Computed values

Task: estimate the r2SCAN result for V_O–H complex with a single H in low-density a-InGaZnO$_{4}$ (density 5.24 g/cm³) (two H–In bonds (1.87 Å, 1.90 Å), first O neighbour of H at 2.68 Å, defect in the +1 charge state) (remark: a learned potential made the glass; this method's wavenumbers just missed their lab check).
Answer: highest harmonic vibrational frequency of H 1567 cm⁻¹ and net atomic charge of H from Bader analysis -0.46 e

Task: estimate the r2SCAN result for an additional ruthenium atom in the amorphous HfSiO$_{4}$ matrix (in the 0 charge state, mean over the most stable site of each cell) (remark: not checked against measurements; a learned potential made the glass).
Answer: formation energy in the Ru-rich limit (bulk Ru reference) 3.56 eV and incorporation energy relative to an isolated Ru atom -2.71 eV

Task: estimate the r²SCAN+rVV10//rev-vdW-DF2 result for solid C4H11ClGe (SMILES [CH3][Ge]([CH3])([CH3])[CH2]Cl) (molecular crystal, space group Pna21, 4 formula units per primitive cell, hypothetical packing copied from the Si analogue) (remark: the same calculation in rev-vdW-DF2 missed its lab check on differences between like compounds; melting and decomposition are ignored).
Answer: log10(p$_{vap}$/Pa) at -100 °C -2.2, log10(p$_{vap}$/Pa) at -50 °C 1.6, log10(p$_{vap}$/Pa) at 0 °C 4.0, log10(p$_{vap}$/Pa) at 25 °C 4.9 and subl. temp. (VP = 1 mmHg) 232 K

Q: What does r2SCAN give for Si-substituted ZrO$_{2}$ (monoclinic, P21/c) with a Si cation fraction of 18.8% (zero external stress, random alloy modelled by one Zr$_{26}$Si$_{6}$O$_{64}$ SQS) (remark: the monoclinic phase is strongly distorted; a more distorted form of the stress-free monoclinic phase is lower)?
A: The mean static relative permittivity at constant strain is 20.6, the minimum principal static dielectric constant (clamped, constant strain) is 17.4, the ε$_{2}$^S (static, ε$_{1}$^S ≤ ε$_{2}$^S ≤ ε$_{3}$^S, principal values) is 20.2 and the maximum principal value of the clamped static dielectric tensor (constant strain) is 24.3.

Task: estimate the r²SCAN+rVV10 result for polar orthorhombic (Pca21) HfO2 with Ba on 3.12% of the cation sites and compensating vacancies on 1.56% of the O sites ((111) film at -3% biaxial strain, one quasi-random Hf31BaO63 cell) (remark: not checked against measurements).
Answer: mean static relative permittivity at constant strain 20.2, film k value (static, out-of-plane, fixed strain) 22.2, ⟨ε$_{∞}$⟩ 4.75, static dielectric constant along the long a axis at fixed strain 17.9, static relative permittivity ε$_{r}$ along the b axis at constant strain 20.2 and static dielectric tensor component ε$_{33}$ at fixed strain, with 3 along the polar axis c 22.5

Task: estimate the PBEsol (partly with r²SCAN force constants) + T-matrix and Boltzmann transport result for scandium replacing carbon in 4H-SiC (polytype 4H, h site, charge q = +1, relaxed off-site into a configuration resembling Sc_i–V_C, free-carrier scattering omitted, directional average) (remark: the same calculation in r2SCAN missed its lab check on dopants that give free carriers; the defect's scattering is probably a little low; from a small supercell, whose images affect the defect strongly).
Answer: defect concentration giving Δκ$_{L}$/κ$_{L}$,0 = −10% at room temperature 2.9e+18 cm⁻³ and defect concentration giving Δκ$_{L}$/κ$_{L}$,0 = −50% at room temperature 4.7e+19 cm⁻³

Q: What does PBEsol give for the step along [011] on the Al-ended (100) surface of RuAl (Pm$\bar{3}$m, #221) (unreconstructed, one layer high, from the vicinal (2 -1 1) surface with terraces 4.2 Å wide, second lowest-energy edge termination in PBEsol at midway chemical potentials, whose least coordinated atom is Al with 4 neighbours, with 1 more Al atom per period than the crystal and its terraces would have, for the Al atom with 8 neighbours within 3.09 Å)?
A: The displacement Δz from the ideal bulk site along the outward normal of the vicinal surface is -0.15 angstrom and the average bond length change relative to bulk is -2.7 %.

Task: estimate the r²SCAN on r²SCAN+rVV10 geometries result for a Si atom (in C3H9Si; bonded to 3 C, and to Si of the surface) of reacted SiMe3Cl (split into C3H9Si (on Si) and Cl (on Si)) on bare NiSi(010), in the setting Pnma, whose b is the shortest axis (coverage 0.89 per nm²) (remark: the thin slab distorts; the surface is metastable, as it has a lower form; other products may be lower).
Answer: net Bader charge of the silicon atom in the ground state 2.32 e, QTAIM charge of Si in the presence of the core hole, including the hole's charge 1.02 e and Bader electrons gained by the adsorbate upon core-hole creation (overestimates the charge transfer) 1.16

Q: What does r²SCAN+rVV10 give for the reaction O-H* + AlMe3 → O-AlMe2* + CH4 (first ligand exchange) on amorphous SiO2 with 4.1 OH per nm² (1.45 nm² cell) (remark: one patch of a glass that a learned potential made)?
A: The length of the new aluminum–oxygen bond in the reaction product is 1.84 angstrom.

Q: What does RPBE//r²SCAN+rVV10 give for the etch step *OH + *OH → *O + H2O(g) (H2O forming from OH and a neighbouring OH; once the site has reacted with 2 HCl) on bare MgO(100) (1.41 nm² cell) (remark: not checked against measurements; a higher saddle may lie on the way; the initial surface may have a lower form; the saddle covers only a later part of the step; the saddle covers only part of the step)?
A: The reverse barrier height measured from the adsorbed product state is 0.48 eV.

Q: What does r²SCAN+rVV10 give for TaCl$_{5}$ adsorbate on a clean TiN(100) substrate (0.86 intact molecules per nm²) (remark: this method missed its lab check)?
A: The adsorption energy E$_{ads}$ (negative = exothermic) is -4.63 eV.

Q: What does r2SCAN give for one H2O molecule incorporated in a-Ga$_{2}$O$_{3}$ (intact or as two OH groups) (at a site beside a void where it rests at charge 0 as two hydroxyls, with O bonded to Ga at 1.90 Å, Ga at 1.92 Å, and O bonded to Ga at 1.87 Å, Ga at 2.25 Å) (remark: a learned potential made the glass; not checked against measurements, and a related check on crystals missed; one site in one model)?
A: The reaction energy for dissociation of the molecule into two hydroxyls is -0.26 eV.

Task: estimate the r²SCAN-D4//ωB97X-D3(BJ) result for the gas-phase dissociative ionization e⁻ + GaH2(SiMe3) → GaH(SiMe3) + H⁺ + 2 e⁻ (remark: not checked against measurements).
Answer: thermodynamic threshold (T = 0 K) 16.80 eV

Q: What does LAK on r²SCAN geometries give for a Zn atom (bonded to 4 O; 2.79 Å from the defect) at interstitial H (charge +1; as a hydroxyl; nearest metals Zn at 2.3 Å, Zn at 2.4 Å, Zn at 2.5 Å, Zn at 2.6 Å and In at 2.7 Å) in a-In–Ga–Zn–O with cation ratio In:Ga:Zn = 1:1:4 (remark: such values missed their lab check; a learned potential made the glass; the sign means little, as η is near 1)?
A: The QCC C_Q for Zn-67 is 9.1 MHz.

Q: What does ωB97M-V//ωB97X-D3(BJ) give for the gas-phase dissociative ionization e⁻ + AlCl(OSiMe3) → AlCl + OSiMe3⁺ (rearranged) + 2 e⁻ (remark: not checked against measurements)?
A: The thermodynamic threshold (T = 0 K) is 9.42 eV.

Q: What does r²SCAN-D4//PBE0-D3(BJ) give for the gas-phase reaction CdI → Cd + I?
A: The DH_298 (bond dissociation enthalpy) is 115.4 kJ mol⁻¹.

Task: estimate the LDA on r²SCAN+rVV10 geometries result for a free-standing (011) film of 4 cation layers cut from polar orthorhombic (Pca21) ZrO2 (polar axis c, with 3 H2O taken up on each face and 1 × (H⁺ taken off on the positive face and H⁺ added on the negative face) per 38 Å² cell) (remark: not checked against measurements).
Answer: E$_{surf}$ (mean of both faces, relative to the crystal and free H2O at 0 K) -0.5 J m⁻², E − E$_{ref}$ (ref.: bulk monoclinic P21/c with isolated H$_{2}$O at 0 K) -258.4 meV per cation and E$_{rel}$ of the parent crystal (reference: bulk monoclinic P21/c) 40.1 meV per cation

Task: estimate the HSE06 result for P42/nmc-phase ZrO$_{2}$ with 6.25% Si cation substitution and uncompensated vacancies on 3.12% of the O sites (zero external stress, random alloy modelled by one Zr$_{30}$Si$_{2}$O$_{62}$ SQS) (remark: not checked against measurements).
Answer: min(a$_{pc}$, b$_{pc}$, c$_{pc}$) 5.055 angstrom, intermediate-length cell edge in the pseudocubic setting 5.062 angstrom and pseudocubic long-axis length 5.171 angstrom

Task: estimate the rev-vdW-DF2 result for the reaction 33/2 Mo(s) + MoHCp(CO)3(g) → 8 Mo2C(s) + 3/2 MoO2(s) + 3 H2(g) (remark: this method missed its lab check, putting depositions too far uphill).
Answer: electronic energy change of the reaction, ΔE -9.75 eV, Δ$_{r}$G at 200 °C, p$_{i}$ = 1 bar for every gas -10.88 eV, Δ$_{r}$G at 300 °C, p$_{i}$ = 1 bar for every gas -10.96 eV and Δ$_{r}$G at 400 °C, p$_{i}$ = 1 bar for every gas -11.05 eV

Q: What does rev-vdW-DF2 give for an ordered monolayer of the phosphonic acid C6H7O3P (R-PO(OH)2 → RPO3* + H2, R = phenyl) on bare Ru(0001) (3.97 molecules per nm², 2 per cell) (remark: this kind of calculation missed its lab check; such tilts were far too large)?
A: The average tilt of the tails away from the perpendicular to the surface is 2 degrees.

Task: estimate the harmonic transition-state theory on rev-vdW-DF2 result for the dissociation of adsorbed cyclo[CH(SiCl$_{3}$)CHCHCHCH] into adsorbed Cp and SiCl$_{3}$ on the Si-terminated (112) surface of tetragonal MoSi$_{2}$ (remark: this method missed its lab check on barriers; the surface itself rearranges; the saddle is mainly another motion than the bond's breaking).
Answer: log10 of the reverse rate coefficient in s⁻¹ per surface site at 300 °C, for unit coverages of the reacting species -1.7

Q: What does r²SCAN-D4/SMD//B3LYP-D4 with 12 explicit outer waters give for the aqueous equilibrium [Fe(H2O)6]³⁺ + C2H3N3 ⇌ [Fe(C2H3N3)(H2O)5]³⁺ + H2O (ligand, in any protonation state: 1,2,4-triazole) (remark: the same calculation in ωB97M-V/SMD missed its lab check; the method's mean absolute error on like measurements is 1.9 log units)?
A: The log₁₀ K$_{bind}$ (25 °C) is 0.0.

Task: estimate the r²SCAN + Boltzmann transport with a constant relaxation time result for Zr$_{3}$Au$_{2}$Al (Fd$\bar{3}$m, #227) (r2SCAN-relaxed structure) (remark: this method missed its lab check on Hall coefficients for a constant mean free path).
Answer: ordinary Hall effect (OHE) coefficient at 295 K (weak field, negative for electrons) 14.7 ×10⁻¹⁰ m³/C

Task: estimate the DD-PBE0 on HSE06 geometries result for interstitial F next to interstitial H in monoclinic HfO2 (P21/c) (charge -1, spin 1/2, about C1 symmetry, nucleus: Hf with 7 O at 2.05 to 2.22 Å, 3.39 Å from the atom with the most spin) (remark: this charge is never the stable one).
Answer: net spin within the atom's Voronoi cell 0.029 electrons